Relaxed structures from a DFT study of interstitial Fe inside the layer in free-standing monolayer InSe

They can include metastable forms and reference structures, such as a clean host or a free molecule. Learned potentials proposed many of the starting structures, and made any amorphous part.

A slab (FeIn72Se72, charge -2, net moment 4 μB), relaxed in r2SCAN+rVV10:
145
Lattice="24.0428 0 0 -12.0214 20.8217 0 0 0 21" pbc="T T F"
Se 0.17 2.41 7.322
Se 19.867 2.415 7.313
Se 10.024 19.464 7.301
Se 8.012 2.313 7.829
Se 12.026 2.313 7.827
Se 6.02 5.789 7.813
Se 10.018 5.782 7.835
Se 14.017 5.789 7.814
Se -3.999 9.232 7.825
Se -0.008 9.231 7.825
Se 4.005 9.252 7.829
Se 8.012 9.255 7.834
Se 12.024 9.255 7.835
Se 16.032 9.251 7.829
Se -6.014 12.721 7.842
Se -2.003 12.717 7.835
Se 2.008 12.722 7.841
Se 6.012 12.727 7.826
Se 10.018 12.714 7.812
Se 14.025 12.727 7.828
Se -8.028 16.212 7.822
Se -4.012 16.199 7.834
Se 0.007 16.199 7.833
Se 4.024 16.213 7.826
Se -6.034 19.67 7.823
Se -2.003 19.67 7.842
Se 2.029 19.671 7.826
Se 3.998 2.339 7.876
Se 16.042 2.34 7.884
Se -2.004 5.69 7.919
Se 2.02 5.763 7.877
Se 18.017 5.761 7.881
Se 8.041 16.191 7.877
Se 11.997 16.189 7.874
Se -10.1 19.711 7.918
Se 6.096 19.714 7.911
In 20.322 0.158 8.733
In 23.762 0.155 8.742
In 22.038 3.153 8.746
In 3.984 0.014 9.113
In 7.995 -0.002 9.104
In 12.042 0 9.104
In 16.057 0.012 9.115
In 1.866 3.39 9.076
In 18.178 3.389 9.079
In 6.015 3.485 9.11
In 10.019 3.462 9.105
In 14.021 3.487 9.112
In 0.001 6.913 9.116
In 4.023 6.937 9.11
In 8.011 6.939 9.105
In 12.025 6.939 9.106
In 16.013 6.936 9.111
In 20.035 6.915 9.117
In -5.999 10.395 9.105
In -2.003 10.394 9.105
In 1.992 10.395 9.104
In 6.004 10.415 9.105
In 10.018 10.414 9.105
In 14.033 10.415 9.105
In -8.022 13.899 9.103
In -4.006 13.882 9.106
In 0.001 13.883 9.106
In 4.017 13.898 9.104
In 8.026 13.869 9.109
In 12.011 13.869 9.109
In -6.025 17.36 9.104
In -2.002 17.351 9.106
In 2.019 17.361 9.104
In 6.036 17.368 9.112
In 14.003 17.363 9.112
In 10.021 17.514 9.067
Fe 22.036 1.156 10.497
In 3.985 0.015 11.884
In 7.995 -0.002 11.895
In 12.041 0 11.895
In 16.055 0.013 11.887
In 1.866 3.392 11.928
In 18.177 3.391 11.932
In 6.015 3.486 11.89
In 10.019 3.462 11.895
In 14.02 3.487 11.891
In 0 6.912 11.887
In 4.023 6.937 11.889
In 8.011 6.939 11.894
In 12.025 6.939 11.894
In 16.012 6.937 11.891
In 20.036 6.915 11.888
In -5.999 10.395 11.896
In -2.003 10.394 11.896
In 1.992 10.395 11.896
In 6.004 10.416 11.894
In 10.018 10.415 11.893
In 14.033 10.416 11.894
In -8.022 13.9 11.895
In -4.006 13.882 11.893
In 0.001 13.883 11.893
In 4.016 13.899 11.895
In 8.026 13.87 11.888
In 12.01 13.871 11.888
In -6.025 17.361 11.894
In -2.002 17.351 11.894
In 2.019 17.361 11.895
In 6.036 17.37 11.884
In 14.003 17.364 11.883
In 10.02 17.518 11.92
In 20.314 0.171 12.26
In 23.768 0.162 12.251
In 22.035 3.146 12.258
Se 3.998 2.338 13.124
Se 16.039 2.339 13.12
Se -2.005 5.687 13.082
Se 2.021 5.765 13.124
Se 18.015 5.766 13.124
Se 8.044 16.194 13.116
Se 11.994 16.193 13.119
Se -10.1 19.712 13.079
Se 6.095 19.715 13.088
Se 8.011 2.312 13.171
Se 12.025 2.313 13.173
Se 6.02 5.789 13.186
Se 10.018 5.782 13.165
Se 14.016 5.79 13.188
Se -3.999 9.233 13.177
Se -0.008 9.231 13.176
Se 4.005 9.253 13.171
Se 8.013 9.256 13.165
Se 12.024 9.256 13.165
Se 16.031 9.252 13.172
Se -6.015 12.722 13.158
Se -2.003 12.718 13.165
Se 2.009 12.722 13.158
Se 6.013 12.729 13.171
Se 10.018 12.715 13.185
Se 14.024 12.729 13.17
Se -8.029 16.213 13.175
Se -4.013 16.199 13.165
Se 0.007 16.199 13.166
Se 4.025 16.214 13.172
Se -6.034 19.67 13.175
Se -2.003 19.671 13.157
Se 2.027 19.671 13.174
Se 0.17 2.412 13.682
Se 19.865 2.418 13.699
Se 10.022 19.472 13.681

A slab (FeIn72Se72, charge -2, net moment 2 μB), relaxed in HSE06:
145
Lattice="24.2335 0 0 -12.1167 20.9868 0 0 0 21" pbc="T T F"
Se -9.925 19.727 7.662
Se 4.053 2.31 7.826
Se 8.09 2.336 7.819
Se 12.121 2.336 7.831
Se 2.015 5.836 7.842
Se 6.055 5.827 7.836
Se 10.1 5.835 7.832
Se 14.144 5.831 7.845
Se -2.015 5.867 7.775
Se 4.05 9.324 7.838
Se 8.083 9.329 7.834
Se 12.118 9.329 7.832
Se 16.159 9.329 7.831
Se -6.03 12.805 7.813
Se -1.998 12.817 7.831
Se 2.033 12.821 7.831
Se 6.071 12.825 7.837
Se 10.102 12.835 7.834
Se 14.144 12.819 7.817
Se -8.022 16.278 7.806
Se -4.002 16.307 7.816
Se 0.022 16.317 7.83
Se 8.074 16.331 7.835
Se 12.148 16.325 7.821
Se -5.985 19.803 7.806
Se -1.983 19.815 7.814
Se 6.028 19.802 7.766
Se 0.005 2.263 7.939
Se 16.153 2.323 7.862
Se 20.174 2.347 7.908
Se 18.186 5.843 7.865
Se -4.028 9.319 7.853
Se 0.013 9.321 7.857
Se 4.054 16.32 7.853
Se 2.036 19.823 7.851
Se 10.169 19.857 7.935
In 8.121 0.001 9.071
In 12.131 0.004 9.086
In -2.013 3.528 9.136
In 2.012 3.479 9.079
In 6.055 3.483 9.078
In 10.099 3.5 9.082
In 14.136 3.495 9.099
In 18.159 3.511 9.127
In -3.995 6.978 9.104
In -0.023 6.971 9.098
In 4.03 6.988 9.095
In 8.073 6.994 9.085
In 12.12 6.999 9.088
In 16.163 7.004 9.099
In -6.05 10.487 9.086
In -2.007 10.49 9.096
In 2.034 10.492 9.092
In 6.064 10.495 9.091
In 10.1 10.504 9.084
In 14.14 10.498 9.081
In -8.053 13.961 9.069
In -4.022 13.981 9.078
In 0.017 13.987 9.086
In 4.051 13.986 9.091
In 8.085 14.011 9.091
In 12.132 14.006 9.076
In -10.032 17.474 9.053
In -6.024 17.474 9.07
In -1.998 17.487 9.077
In 2.033 17.488 9.093
In 6.072 17.527 9.092
In 10.115 17.51 9.072
In -8.026 20.942 9.054
In 4.081 20.965 9.1
In 8.056 20.966 9.127
In -11.739 20.778 9.263
In 22.637 0.931 10.914
In 8.093 0.001 11.868
In 12.106 0.006 11.885
In 1.987 3.464 11.869
In 6.042 3.483 11.879
In 10.087 3.501 11.884
In 14.121 3.5 11.899
In 18.138 3.526 11.921
In -4.025 7.024 11.918
In -0.008 7.004 11.914
In 4.022 6.984 11.897
In 8.069 6.995 11.887
In 12.114 7.003 11.89
In 16.151 7.016 11.899
In -6.065 10.51 11.885
In -2.012 10.505 11.896
In 2.036 10.502 11.892
In 6.063 10.497 11.893
In 10.098 10.509 11.886
In 14.133 10.509 11.883
In -8.066 13.985 11.866
In -4.032 13.994 11.881
In 0.011 13.991 11.889
In 4.045 13.983 11.89
In 8.085 14.022 11.893
In 12.126 14.021 11.877
In -10.089 17.547 11.865
In -6.052 17.492 11.871
In -2.013 17.491 11.881
In 2.019 17.486 11.894
In 6.053 17.503 11.909
In 10.116 17.541 11.862
In -8.122 20.958 11.866
In 4.03 20.97 11.915
In -2.073 3.736 11.974
In 7.851 20.928 11.963
Fe -11.678 20.736 12.111
Se -0.039 2.262 13.019
Se 10.148 19.901 13.007
Se 4.032 2.311 13.117
Se 8.075 2.33 13.132
Se 12.099 2.335 13.147
Se 20.143 2.367 13.148
Se 2.01 5.817 13.145
Se 6.055 5.821 13.136
Se 10.094 5.834 13.14
Se 14.13 5.839 13.148
Se 4.048 9.326 13.147
Se 8.084 9.329 13.141
Se 12.116 9.337 13.139
Se -4.047 9.367 13.15
Se 0.016 9.353 13.146
Se 16.149 9.35 13.147
Se -6.05 12.833 13.14
Se -2.012 12.838 13.144
Se 6.07 12.829 13.145
Se 10.108 12.842 13.133
Se 14.142 12.837 13.13
Se -8.064 16.303 13.097
Se -4.029 16.324 13.129
Se -0.001 16.321 13.144
Se 4.033 16.307 13.142
Se 8.09 16.348 13.141
Se 12.135 16.346 13.115
Se -6.03 19.827 13.099
Se -2.016 19.819 13.14
Se 1.989 19.818 13.147
Se 16.121 2.327 13.161
Se 18.168 5.871 13.163
Se 2.027 12.829 13.152
Se -2.024 6.002 13.322
Se -9.894 19.708 13.338
Se 5.918 19.75 13.317

A slab (FeIn72Se72, net moment 4 μB), relaxed in r2SCAN+rVV10:
145
Lattice="24.0428 0 0 -12.0214 20.8217 0 0 0 21" pbc="T T F"
In 0 0.001 6.809
Se 4.001 2.314 8.81
Se 8.012 2.313 8.788
Se 12.023 2.313 8.783
Se 16.034 2.313 8.79
Se 20.044 2.313 8.811
Se -1.995 5.761 8.815
Se 1.999 5.764 8.814
Se 6.007 5.783 8.794
Se 10.018 5.782 8.786
Se 14.029 5.782 8.787
Se 18.039 5.782 8.795
Se 0.001 9.245 8.801
Se -4.003 9.251 8.793
Se 4.006 9.252 8.793
Se 8.014 9.253 8.786
Se 12.023 9.253 8.787
Se 16.032 9.253 8.787
Se -6.013 12.729 8.791
Se -2.004 12.726 8.792
Se 2.006 12.726 8.792
Se 6.016 12.729 8.791
Se 10.018 12.722 8.791
Se 14.027 12.722 8.791
Se -8.036 16.211 8.806
Se -4.019 16.203 8.794
Se 0.001 16.198 8.789
Se 4.021 16.203 8.795
Se 8.037 16.21 8.805
Se 12.022 16.186 8.807
Se -6.049 19.676 8.809
Se -2.011 19.667 8.789
Se 2.015 19.667 8.79
Se 6.054 19.675 8.81
Se -10.117 19.705 8.933
Se 10.124 19.705 8.931
Se 0.003 2.237 8.957
Fe 0.006 0.039 10.045
In 3.995 0.027 10.128
In 8.002 -0.001 10.065
In 12.023 -0.001 10.059
In 16.046 -0.002 10.066
In 20.057 0.024 10.127
In 2.039 3.475 10.14
In 6.019 3.473 10.074
In 10.02 3.468 10.061
In 14.026 3.468 10.062
In 18.027 3.473 10.076
In 22.008 3.47 10.14
In -4.001 6.939 10.074
In 0.002 6.935 10.089
In 4.005 6.94 10.073
In 8.015 6.94 10.064
In 12.023 6.938 10.061
In 16.031 6.94 10.064
In -6.009 10.412 10.064
In -2.002 10.412 10.069
In 2.004 10.413 10.069
In 6.012 10.413 10.064
In 10.018 10.407 10.064
In 14.028 10.407 10.064
In -8.017 13.887 10.068
In -4.008 13.886 10.066
In 0.001 13.884 10.066
In 4.011 13.886 10.066
In 8.019 13.888 10.069
In 12.022 13.864 10.075
In 10.042 17.332 10.123
In 14.001 17.328 10.125
In -6.023 17.357 10.078
In -2.006 17.352 10.064
In 2.009 17.352 10.065
In 6.026 17.357 10.078
In 0.004 0.024 12.686
In 12.023 0 12.844
In 10.018 3.469 12.846
In 14.028 3.469 12.847
In 8.015 6.94 12.849
In 12.023 6.939 12.846
In 16.031 6.94 12.849
In -6.01 10.413 12.849
In 6.013 10.414 12.849
In 10.019 10.41 12.849
In 14.027 10.41 12.849
In -2.003 17.352 12.849
In 2.006 17.353 12.849
In 8.007 -0.001 12.851
In 16.04 -0.001 12.851
In -1.972 3.46 12.928
In 1.976 3.46 12.928
In 6.004 3.466 12.86
In 18.043 3.465 12.861
In -4.002 6.941 12.859
In 0.002 6.943 12.875
In 4.005 6.942 12.859
In -2.003 10.415 12.854
In 2.006 10.415 12.854
In -8.016 13.888 12.854
In -4.007 13.884 12.851
In 0.001 13.885 12.851
In 4.01 13.884 12.851
In 8.019 13.889 12.854
In 12.023 13.887 12.861
In -10.022 17.389 12.913
In -6.015 17.353 12.863
In 6.018 17.353 12.863
In 10.025 17.39 12.912
In -8.057 20.805 12.916
In 8.06 20.804 12.916
Se 8.018 2.314 14.123
Se 12.023 2.313 14.12
Se 16.028 2.313 14.124
Se 6.014 5.785 14.126
Se 10.02 5.783 14.121
Se 14.026 5.783 14.121
Se 18.032 5.785 14.127
Se -4.008 9.26 14.126
Se 0.001 9.266 14.133
Se 4.011 9.26 14.126
Se 8.015 9.253 14.123
Se 12.023 9.252 14.122
Se 16.03 9.253 14.123
Se -6.011 12.726 14.123
Se -2.003 12.73 14.126
Se 2.006 12.73 14.126
Se 6.014 12.726 14.123
Se 10.018 12.721 14.126
Se 14.027 12.721 14.126
Se -8.009 16.19 14.142
Se -4.004 16.196 14.127
Se 0.001 16.198 14.124
Se 4.007 16.196 14.127
Se 8.012 16.191 14.142
Se -6.006 19.664 14.137
Se -2.003 19.668 14.119
Se 2.006 19.668 14.119
Se 6.01 19.664 14.138
Se 0.002 2.294 14.191
Se 4.017 2.317 14.158
Se 20.029 2.317 14.158
Se -2.006 5.803 14.154
Se 2.009 5.803 14.154
Se 12.023 16.183 14.154
Se -10.054 19.681 14.176
Se 10.06 19.683 14.175

A slab (FeIn72Se72, net moment 4 μB), relaxed in HSE06:
145
Lattice="24.2335 0 0 -12.1167 20.9868 0 0 0 21" pbc="T T F"
In 0.008 0.006 6.776
Se 8.075 2.331 8.829
Se 12.117 2.332 8.825
Se 16.158 2.333 8.828
Se 6.056 5.827 8.831
Se 10.097 5.828 8.827
Se 14.138 5.828 8.828
Se 18.178 5.829 8.833
Se -4.037 9.323 8.831
Se 0 9.317 8.833
Se 4.037 9.323 8.827
Se 8.078 9.325 8.824
Se 12.118 9.325 8.828
Se 16.157 9.326 8.828
Se -6.062 12.829 8.83
Se -2.022 12.826 8.827
Se 2.02 12.825 8.824
Se 6.063 12.828 8.824
Se 10.099 12.822 8.826
Se 14.137 12.822 8.83
Se -8.098 16.337 8.847
Se -4.051 16.33 8.831
Se -0.001 16.326 8.825
Se 4.049 16.33 8.826
Se 8.099 16.337 8.84
Se 12.118 16.313 8.847
Se -2.028 19.823 8.828
Se 2.027 19.823 8.826
Se 6.093 19.832 8.845
Se 4.036 2.332 8.853
Se 20.198 2.334 8.852
Se -2.015 5.808 8.852
Se 2.015 5.807 8.851
Se -6.093 19.831 8.851
Se -10.182 19.854 8.933
Se 10.186 19.857 8.925
Se 0.001 2.259 8.956
Fe 0.002 0.021 10.093
In 4.02 0.02 10.138
In 8.067 -0.001 10.085
In 12.117 -0.002 10.077
In 16.167 0 10.081
In 20.215 0.018 10.131
In 2.04 3.491 10.145
In 6.068 3.502 10.095
In 10.098 3.496 10.082
In 14.136 3.496 10.082
In 18.166 3.502 10.094
In 22.195 3.491 10.144
In -4.036 6.993 10.09
In 0 6.989 10.1
In 4.036 6.993 10.088
In 8.078 6.995 10.082
In 12.117 6.993 10.082
In 16.156 6.995 10.084
In -6.058 10.494 10.082
In -2.018 10.493 10.083
In 2.019 10.493 10.08
In 6.058 10.494 10.077
In 10.096 10.489 10.081
In 14.138 10.49 10.084
In -8.081 13.995 10.087
In -4.041 13.995 10.082
In 0 13.993 10.077
In 4.041 13.995 10.076
In 8.082 13.995 10.08
In 12.117 13.973 10.092
In -6.069 17.493 10.096
In -2.023 17.489 10.08
In 2.023 17.489 10.077
In 6.069 17.493 10.088
In 10.12 17.48 10.127
In 14.115 17.478 10.134
In 0.002 0.016 12.779
In 8.072 -0.001 12.884
In 12.117 -0.001 12.876
In 16.163 -0.001 12.88
In 6.052 3.494 12.894
In 10.097 3.496 12.881
In 14.138 3.496 12.881
In 18.183 3.493 12.894
In -4.036 6.995 12.889
In 0 6.998 12.9
In 4.037 6.996 12.887
In 8.077 6.995 12.881
In 12.117 6.994 12.881
In 16.157 6.994 12.884
In -6.058 10.495 12.881
In -2.019 10.496 12.882
In 2.02 10.496 12.879
In 6.059 10.495 12.876
In 10.097 10.493 12.88
In 14.137 10.493 12.883
In -8.08 13.996 12.886
In -4.039 13.993 12.881
In 0.001 13.993 12.877
In 4.04 13.993 12.875
In 8.081 13.996 12.879
In 12.117 13.995 12.891
In -10.1 17.532 12.94
In -6.061 17.489 12.895
In -2.02 17.489 12.879
In 2.021 17.489 12.876
In 6.062 17.489 12.887
In 10.1 17.533 12.933
In -8.122 20.966 12.944
In 8.123 20.965 12.938
In -1.983 3.482 12.95
In 1.984 3.482 12.951
Se 8.08 2.331 14.137
Se 12.117 2.33 14.131
Se 16.155 2.33 14.136
Se 6.06 5.832 14.137
Se 10.097 5.829 14.133
Se 14.136 5.828 14.134
Se 18.175 5.83 14.139
Se -4.039 9.332 14.135
Se 0.001 9.338 14.138
Se 4.041 9.333 14.132
Se 8.077 9.328 14.131
Se 12.116 9.326 14.133
Se 16.157 9.327 14.134
Se -6.058 12.826 14.133
Se -2.018 12.829 14.132
Se 2.021 12.829 14.129
Se 6.059 12.827 14.128
Se 10.095 12.822 14.134
Se 14.137 12.823 14.138
Se -8.074 16.318 14.147
Se -4.035 16.322 14.137
Se 0.001 16.325 14.129
Se 4.037 16.322 14.131
Se 8.075 16.319 14.14
Se -6.054 19.82 14.145
Se -2.018 19.821 14.13
Se 2.021 19.821 14.128
Se 6.056 19.819 14.139
Se 0 2.329 14.224
Se 4.044 2.334 14.159
Se 20.19 2.332 14.156
Se -2.022 5.844 14.154
Se 2.023 5.845 14.153
Se 12.115 16.316 14.151
Se -10.115 19.827 14.213
Se 10.116 19.827 14.208

A slab (FeIn72Se72, charge +1, net moment 3 μB), relaxed in HSE06:
145
Lattice="24.2335 0 0 -12.1167 20.9868 0 0 0 21" pbc="T T F"
Se 4.05 2.338 7.844
Se 8.082 2.333 7.845
Se 12.113 2.333 7.845
Se 16.145 2.339 7.843
Se 0.015 2.367 7.841
Se 20.18 2.367 7.84
Se -2.019 5.833 7.849
Se 2.025 5.843 7.841
Se 6.061 5.833 7.846
Se 10.097 5.83 7.846
Se 14.134 5.833 7.846
Se 18.17 5.843 7.841
Se -4.038 9.33 7.846
Se -0.001 9.33 7.846
Se 4.037 9.329 7.844
Se 8.077 9.324 7.846
Se 12.118 9.324 7.846
Se 16.158 9.329 7.844
Se -6.056 12.825 7.846
Se -2.019 12.826 7.845
Se 2.018 12.825 7.845
Se 6.05 12.814 7.84
Se 10.098 12.813 7.843
Se 14.145 12.815 7.841
Se -8.076 16.322 7.849
Se -4.037 16.322 7.845
Se -0.001 16.322 7.845
Se 4.037 16.322 7.848
Se 8.055 16.293 7.839
Se 12.14 16.294 7.84
Se -10.06 19.817 7.84
Se -6.044 19.819 7.841
Se -2.019 19.819 7.843
Se 2.006 19.819 7.84
Se 6.022 19.817 7.839
Se 10.097 19.822 7.87
In 4.085 0.015 9.102
In 8.089 0.005 9.102
In 12.106 0.005 9.101
In 16.11 0.015 9.101
In 0.112 0.065 9.052
In 20.083 0.065 9.052
In -2.019 3.517 9.106
In 2.056 3.53 9.102
In 6.074 3.507 9.102
In 10.097 3.502 9.103
In 14.121 3.507 9.102
In 18.139 3.53 9.102
In -4.044 7.005 9.102
In 0.005 7.005 9.102
In 4.048 7.004 9.102
In 8.081 6.994 9.103
In 12.114 6.994 9.103
In 16.147 7.004 9.102
In -6.058 10.494 9.102
In -2.019 10.497 9.102
In 2.019 10.494 9.102
In 6.056 10.482 9.102
In 10.097 10.476 9.102
In 14.139 10.482 9.102
In 8.068 13.944 9.102
In 12.127 13.944 9.102
In -8.072 13.983 9.102
In -4.036 13.99 9.102
In -0.002 13.99 9.102
In 4.033 13.983 9.101
In 10.097 17.36 9.051
In -10.082 17.481 9.105
In -6.048 17.489 9.101
In -2.019 17.489 9.101
In 2.009 17.489 9.1
In 6.043 17.481 9.105
Fe 10.097 19.817 10.402
In 0.084 0.048 11.939
In 4.077 0.013 11.901
In 8.088 0.004 11.902
In 12.107 0.005 11.902
In 16.117 0.014 11.9
In 20.11 0.049 11.938
In -2.02 3.513 11.899
In 2.05 3.525 11.902
In 6.072 3.506 11.903
In 10.097 3.502 11.903
In 14.123 3.506 11.903
In 18.144 3.525 11.901
In -4.043 7.004 11.902
In 0.005 7.004 11.902
In 4.047 7.003 11.903
In 8.081 6.994 11.903
In 12.114 6.994 11.903
In 16.148 7.003 11.903
In -6.058 10.494 11.902
In -2.019 10.497 11.902
In 2.02 10.494 11.902
In 6.057 10.483 11.903
In 10.098 10.477 11.902
In 14.138 10.483 11.903
In -8.073 13.983 11.901
In -4.036 13.99 11.902
In -0.002 13.99 11.901
In 4.034 13.983 11.901
In 8.07 13.951 11.901
In 12.125 13.951 11.902
In 10.098 17.392 11.939
In -10.085 17.482 11.899
In -6.049 17.489 11.901
In -2.019 17.489 11.901
In 2.01 17.489 11.9
In 6.046 17.482 11.898
Se 10.097 19.821 13.09
Se 4.047 2.336 13.159
Se 8.081 2.333 13.159
Se 12.114 2.333 13.159
Se 16.148 2.337 13.158
Se 0.011 2.356 13.156
Se 20.184 2.356 13.156
Se -2.019 5.831 13.153
Se 2.023 5.84 13.161
Se 6.06 5.832 13.16
Se 10.098 5.83 13.16
Se 14.135 5.832 13.16
Se 18.172 5.84 13.161
Se -4.038 9.329 13.157
Se 0 9.329 13.157
Se 4.038 9.329 13.16
Se 8.077 9.325 13.159
Se 12.118 9.325 13.16
Se 16.157 9.329 13.16
Se -6.057 12.826 13.157
Se -2.019 12.826 13.158
Se 2.018 12.826 13.157
Se 6.052 12.818 13.16
Se 10.097 12.816 13.158
Se 14.143 12.818 13.161
Se -8.077 16.323 13.152
Se -4.038 16.323 13.157
Se 0 16.323 13.156
Se 4.038 16.323 13.151
Se 8.062 16.302 13.156
Se 12.132 16.301 13.156
Se -10.071 19.818 13.156
Se -6.048 19.82 13.16
Se -2.019 19.82 13.159
Se 2.009 19.82 13.16
Se 6.032 19.818 13.156

A slab (FeIn72Se72, net moment 4 μB), relaxed in HSE06:
145
Lattice="24.2335 0 0 -12.1167 20.9868 0 0 0 21" pbc="T T F"
Se -9.931 19.749 7.639
Se 0.041 2.339 7.845
Se 4.079 2.334 7.806
Se 8.114 2.34 7.798
Se 12.14 2.335 7.829
Se 6.077 5.846 7.814
Se 10.118 5.842 7.824
Se 2.033 5.864 7.822
Se 4.053 9.341 7.828
Se 8.092 9.343 7.83
Se 12.126 9.336 7.839
Se 16.161 9.323 7.85
Se -6.043 12.801 7.828
Se -2.01 12.804 7.837
Se 2.022 12.815 7.837
Se 6.066 12.834 7.842
Se 14.137 12.825 7.834
Se -8.043 16.287 7.809
Se -4.011 16.298 7.813
Se 0.013 16.307 7.837
Se 12.111 16.331 7.839
Se -5.976 19.8 7.774
Se -1.983 19.807 7.804
Se 16.17 2.316 7.883
Se 20.191 2.309 7.949
Se -2.014 5.811 7.854
Se 14.154 5.829 7.851
Se 18.187 5.824 7.875
Se -4.031 9.301 7.864
Se 0.003 9.313 7.853
Se 10.1 12.844 7.85
Se 4.045 16.316 7.878
Se 8.069 16.343 7.878
Se 2.029 19.809 7.853
Se 6.037 19.792 7.855
Se 10.173 19.872 8.096
In 8.125 0.005 9.047
In 2.063 3.523 9.05
In -10.058 17.493 9.023
In -8.003 20.956 9.008
In 12.123 0.002 9.08
In -1.976 3.465 9.142
In 6.097 3.507 9.054
In 10.118 3.508 9.071
In 14.143 3.499 9.107
In -4.015 6.973 9.127
In -0.002 6.978 9.104
In 4.059 7.009 9.076
In 8.095 7.008 9.075
In 12.13 7.004 9.091
In 16.165 6.999 9.115
In -6.05 10.482 9.102
In -2.014 10.481 9.104
In 2.028 10.484 9.091
In 6.071 10.5 9.087
In 10.108 10.507 9.092
In 14.142 10.499 9.097
In -8.061 13.968 9.081
In -4.03 13.975 9.083
In 0.003 13.976 9.093
In 4.038 13.972 9.103
In 8.077 14 9.11
In 12.129 14.004 9.099
In -6.028 17.478 9.051
In -2.008 17.482 9.074
In 2.015 17.478 9.109
In 6.051 17.487 9.15
In -11.734 20.978 9.114
In 4.037 20.966 9.126
In 18.166 3.509 9.151
In 10.107 17.462 9.156
In 7.984 20.976 9.215
In 22.543 0.578 11.105
In 8.108 0.011 11.844
In 2.103 3.562 11.85
In -10.108 17.536 11.828
In -6.053 17.488 11.85
In -7.994 20.984 11.824
In 12.075 0.006 11.875
Fe 0.929 0.385 11.859
In 6.108 3.518 11.85
In 10.113 3.513 11.87
In 14.13 3.505 11.906
In 18.156 3.514 11.944
In -4.038 7.007 11.932
In 0.004 7.002 11.91
In 4.064 7.014 11.875
In 8.097 7.011 11.874
In 12.126 7.009 11.89
In 16.157 7.008 11.914
In -6.064 10.503 11.9
In -2.021 10.491 11.902
In 2.023 10.484 11.889
In 6.066 10.492 11.886
In 10.108 10.511 11.891
In 14.136 10.512 11.896
In -8.078 13.994 11.877
In -4.044 13.985 11.882
In -0.011 13.975 11.892
In 4.018 13.951 11.9
In 8.06 13.984 11.909
In 12.119 14.028 11.899
In -2.033 17.485 11.874
In 1.98 17.471 11.907
In 10.035 17.481 11.942
In 3.929 20.965 11.93
In -2.011 3.623 11.954
In 5.997 17.44 11.96
In 7.68 20.87 12.088
Se 4.099 2.335 13.089
Se 8.102 2.334 13.116
Se 12.108 2.332 13.142
Se 0.092 2.353 13.106
Se 6.081 5.838 13.123
Se 10.106 5.837 13.134
Se 2.053 5.856 13.147
Se 4.05 9.33 13.144
Se 8.09 9.335 13.139
Se 12.121 9.339 13.148
Se -6.064 12.836 13.146
Se 10.104 12.842 13.147
Se 14.137 12.845 13.145
Se -8.089 16.342 13.086
Se -4.051 16.321 13.125
Se -0.037 16.304 13.149
Se 12.134 16.37 13.137
Se -6.007 19.823 13.1
Se -2.037 19.814 13.134
Se 9.901 19.809 13.139
Se 16.131 2.32 13.174
Se 20.183 2.328 13.167
Se 14.134 5.837 13.157
Se 18.169 5.85 13.189
Se -4.047 9.346 13.164
Se 0.006 9.333 13.155
Se 16.15 9.344 13.158
Se -2.032 12.822 13.15
Se 1.998 12.803 13.156
Se 6.046 12.807 13.158
Se 3.971 16.266 13.172
Se 8.027 16.286 13.202
Se -9.951 19.804 13.179
Se 1.92 19.801 13.169
Se -2.012 5.914 13.257
Se 5.765 19.698 13.361
